According to r²SCAN, Ge3Ir4La2P in #115 has a volume-specific absorption cross-section σ_abs/V of a small sphere in H₂O (400–700 nm) of 16 μm²/μm³ and a volume-specific absorption cross-section σ_abs/V of a small sphere in H₂O (700–1350 nm) of 6.2 μm²/μm³.
According to r²SCAN, Al2Ca3Zn4 in #12 has a volume-specific absorption cross-section σ_abs/V of a small sphere in H₂O (400–700 nm) of 25 μm²/μm³ and a volume-specific absorption cross-section σ_abs/V of a small sphere in H₂O (700–1350 nm) of 4.9 μm²/μm³.